DFT (r2SCAN) gives NaO₃₂W₁₂Y₅ (Pm) an enthalpy of formation of -2.56 eV atom⁻¹.
DFT (r2SCAN) predicts that OSe₂Y₂ (Pnma) has an enthalpy of formation of -2.80 eV atom⁻¹.
DFT (r2SCAN) predicts that B₂Ho₂Os₇Sc (R3m) has an enthalpy of formation of -0.33 eV atom⁻¹.
DFT (r2SCAN) predicts that C₃MgTa₂ (C2/m) has an enthalpy of formation of -0.35 eV atom⁻¹.